Computed values

formula & space group & case & theory & remark & result \\
\hline
barium monosilicide (BaSi) & Cmcm, #63 & (001) facet, 4.1 Å film & DFT (PBEsol) & - & work function 2.2 eV \\
Ca$_{6}$N$_{2}$AsP & Pmn2$_{1}$, #31 & - & mBJ & - & hole mass (harmonic mean over directions) 0.527 m_e \\
Hg2ZnTeS2 & Imm2 & - & r²SCAN+D3(BJ)-ATM & - & theoretical smallest direct gap 0.210 eV \\
magnesium cadmium zinc sulfide (MgCd$_{2}$ZnS$_{4}$) & Cm, #8 & - & PET-OMAD-S+D3(BJ) (machine-learned potential) & - & energy of formation -0.9 eV per atom \\
ilmenite lithium metaniobate & - & neutral Nb-on-Li antisite, 40-atom cell, from the pure elements & DFT (PBE) & doubtful: it includes the strain energy of another functional's geometry & defect formation energy 2.8 eV \\
Hf$_{2}$ZrSe$_{3}$Te$_{3}$ & - & 2D form & DFT (PBE) & - & density of states within about 0.4 eV of the Fermi level 0.210 states/eV per atom \\
C14 YOs$_{2}$ & - & Hf at the Y position, 1 in 12 & MACE-MPA-0 (machine-learned potential) & - & substitution energy -0.1 eV \\
Sn-Bi compound SnBi & Cmce, #64 & (001) facet, 9.7 Å film & DFT (PBEsol) & - & mean distance to the nearest neighbour 3.076 Å; distance between the film's outermost nuclei 7.651 Å; shortest distance between two atoms 3.007 Å \\
zirconium titanium carbide (Zr$_{3}$Ti$_{2}$C$_{5}$) & C2/m, #12 & (010) facet, 9.2 Å film & DFT (PBE) & - & theoretical band gap 0.0 eV \\
In$_{3}$GaTe$_{2}$Se$_{2}$ & Cm, #8 & 2D form, 2 layers & PBE+D3(BJ) & doubtful & ionization potential 5.2 eV \\
MgZnSc$_{4}$N$_{4}$F$_{4}$ & F-43m, #216 & - & DFT (PBE) & - & mean electronic relative permittivity 4.756; long-wavelength refractive index (mean over directions) 2.181; birefringence (extraordinary less ordinary index) 0.000 \\
LaC2 & - & (110) film, about 14 Å thick, with Ce for the outermost La & DFT (PBE) & - & work function 2.6 eV \\